Calculations on cubic MnRh<sub>2</sub>Lu intermetallic (No. 225) with DFT-PBE yield a density of states within about 0.2 eV of the Fermi level of 0.469 states/eV per atom, a mean Fermi velocity of 3.321 10⁵ m/s, a spin polarisation near the Fermi level of 39.24 % and a largest spin moment on one atom of 3.771 μB.
With DFT-PBEsol, we obtain for cubic cesium copper fluoride (Cs<sub>2</sub>CuF<sub>6</sub>) (No. 225) a density of states within about 0.2 eV of the Fermi level of 0.606 states/eV per atom, a spin polarisation near the Fermi level of 99.89 % and a largest spin moment on one atom of 0.479 μB.
Calculations on tetragonal ZrAl intermetallic (No. 123) with revTPSS yield a density of states within about 0.2 eV of the Fermi level of 0.741 states/eV per atom and a mean Fermi velocity of 4.913 10⁵ m/s.
With DFT-PBEsol, we obtain for hexagonal Mg<sub>3</sub>Ir intermetallic (No. 194) a density of states within about 0.2 eV of the Fermi level of 0.375 states/eV per atom.
Calculations on orthorhombic IrCu<sub>2</sub>Al<sub>3</sub> intermetallic (No. 42) (at 1.5 GPa) with DFT-PBEsol yield a density of states within about 0.2 eV of the Fermi level of 0.323 states/eV per atom.
With DFT-PBEsol, we obtain for rhombohedral HTaS<sub>3</sub> (No. 160) (at 2 GPa) a density of states within about 0.2 eV of the Fermi level of 0.400 states/eV per atom.
Calculations on tetragonal cobalt iron nitride (CoFeN<sub>2</sub>) (No. 115) (under biaxial strain of +2.4% in the (001) plane, other dimensions fixed) with DFT-PBEsol yield a density of states within about 0.2 eV of the Fermi level of 0.686 states/eV per atom, a mean Fermi velocity of 3.251 10⁵ m/s, an energy relative to the unstrained cell of 19.44 meV/atom and a mean in-plane stress, positive in tension of 13.35 GPa.
With DFT-PBEsol, we obtain for orthorhombic Mn<sub>4</sub>Fe<sub>4</sub>CO (No. 47) a density of states within about 0.2 eV of the Fermi level of 1.155 states/eV per atom, a spin polarisation near the Fermi level of -8.33 % and a largest spin moment on one atom of 2.904 μB.
With r²SCAN+rVV10, we obtain for La2Ag4PbGa (R-3m) a density of states within about 0.2 eV of the Fermi level of 0.255 states/eV per atom.
With DFT (LDA), we obtain for TaNbCN (R3m) (+6.75% shear strain between [1-100] and [0001]) a density of states within about 0.2 eV of the Fermi level of 0.302 states/eV per atom and a mean Fermi velocity of 7.439 10⁵ m/s.
With TPSS, we obtain for tetragonal CdTi<sub>4</sub>P<sub>4</sub>S (No. 139) a density of states within about 0.2 eV of the Fermi level of 0.702 states/eV per atom.
Calculations on orthorhombic Ag<sub>2</sub>CuSn intermetallic (No. 25) (at 20 GPa) with PBEsol+SOC yield a density of states within about 0.2 eV of the Fermi level of 0.234 states/eV per atom.